Computed values

Calculations on P-site O (O_P) in Ga3AlP2As2 (Cmm2, No. 35) (site fraction 1/8) with GGA-PBEsol yield a net spin magnetic moment per cell of 0.926 Bohr magnetons and a largest local spin magnetic moment μ_spin of 0.125 Bohr magnetons. With MACE-MPA-0 (machine-learned potential), we obtain for the (110) surface of La2AsTe (P4/mmm) (12.5 Å film) a γ_surf of 0.47 J/m². As measured, SrZrO3 (Pnma) has a formation enthalpy of -1778.2 kJ/mol (298 K). Calculations on tetragonal strontium zirconium trioxide (I4/mcm, No. 140) with r²SCAN yield a ΔE_f of -3.64 eV atom⁻¹. Calculations on MnCo3B2 (Fmm2) with MACE-MPA-0 (machine-learned potential) yield a lowest Γ-point phonon frequency excluding acoustic modes (imaginary reported as negative) of 144.8 cm^-1. Calculations on the (11-20) surface of BaRhCu2 (R-3m) (6.4 Å film) with r2SCAN+SOC yield a work function of 3.19 eV. Calculations on Ti-site Hf (Hf_Ti) in ZrTiMoIr intermetallic (F-43m, No. 216) (site fraction 1/8) with HSE yield an energy of substitution of 0.10 eV. Calculations on BeAs2 (C2/c) with mBEEF yield a ΔE_f of -0.29 eV atom⁻¹. With PET-OMAD-S (machine-learned potential), we obtain for Si-site Ga (Ga_Si) (site 4 of 5) in GeSi7 (Pmma, No. 51) (site fraction 1/28) an energy of substitution of 0.27 eV. Calculations on the (001) surface of NaAlSe2 (C2/m) (5.6 Å film) with HSE yield a calculated E_g^dir of 3.275 eV. With GGA-PBEsol, we obtain for a (11-20) slab of Sc2AsSe (roughly 10 Å in thickness, corresponding to a {110} face of the cubic parent) an average DOS within approximately ±0.2 eV of the Fermi level of 0.483 states/eV per atom. Calculations on a neutral N interstitial in PbC2N2S2 (C2/c) (28-atom cell) with r²SCAN (remark: doubtful) yield a calculated widest gap in the density of states around E_F of 1.733 eV. Calculations on the (11-20) surface of magnesium mercury telluride (MgHg3Te4) (R3m, No. 160) (t_film = 6.9 Å) with r²SCAN yield a mean distance to the closest neighbouring atom of 2.779 Å, a geometric slab thickness excluding atomic radii of 5.080 Å and a shortest nearest-neighbor distance of 2.739 Å. With BLYP, we obtain for the (10-10) surface of HfCuZn intermetallic (P-62m, No. 189) (t_film = 5.8 Å) a calculated energy gap of 0.00 eV. Calculations on LaSnBi2 intermetallic (C2/m, No. 12) with r²SCAN yield an atomic volume of 30.3 A^3/atom. With GGA-PBEsol, we obtain for a neutral missing C atom (Va_C) (next to 6 Mo) in vanadium molybdenum gallium carbide (VMo3Ga2C2) (P3m1, No. 156) (vs. pure elements, 32 atoms/cell) a defect formation energy of 0.09 eV. Calculations on a neutral native Ti interstitial (Ti_i) in Hf3TiS4Se4 (P-3m1, No. 164) (vs. pure elements, 36 atoms/cell) with rVV10 yield a defect formation energy of -0.99 eV. With HSE, we obtain for K2MoO2S2 (C2/c) a calculated widest gap in the density of states around E_F of 3.097 eV and a calculated energy gap between occupied and unoccupied states of 3.097 eV. With HSE06+D3(BJ), we obtain for a neutral missing Mo atom (v_Mo) (site 5 of 5) in Mo5S3Se7 (Cm, No. 8) (45 atoms/cell) (remark: doubtful: a hybrid seldom loses a moment, so this one has probably kept a false state from its start) a calculated widest gap in the density of states around E_F of 0.475 eV, a net spin magnetic moment per cell of 0.000 Bohr magnetons and a largest local spin magnetic moment μ_spin of 0.234 Bohr magnetons. Calculations on the (010) surface of strontium scandium niobium oxide (Sr2ScNbO6) (P21/c, No. 14) (t_film = 8.5 Å) with HSE03 yield a calculated energy gap of 4.18 eV. With HSE, we obtain for a neutral native O interstitial (O_i) in gallium manganese tungsten oxide (Ga2MnWO8) (Cmmm, No. 65) (24 atoms/cell) a calculated widest gap in the density of states around E_F of 2.322 eV, a calculated energy gap between occupied and unoccupied states of 2.322 eV, a net spin magnetic moment per cell of 6 Bohr magnetons and a largest local spin magnetic moment μ_spin of 2.909 Bohr magnetons. Calculations on the (110) surface of Ti4CuGa5 intermetallic (P4/m, No. 83) (t_film = 13.1 Å) with DFT-LDA yield a work function of 3.76 eV. Calculations on the (110) surface of chalcopyrite lithium aluminum ditelluride (t_film = 11.2 Å) with TASK yield an electron affinity χ of 2.84 eV. With GGA-PBEsol, we obtain for a (0001) slab of EuHg3 intermetallic (approximately 8 Å thick, with Y on the outermost Eu sites) a calculated energy gap of 0.00 eV. Calculations on the (001) surface of Sc3Hf4Zr4 intermetallic (Immm, No. 71) (t_film = 17.4 Å) with r2SCAN+SOC yield a work function of 3.38 eV.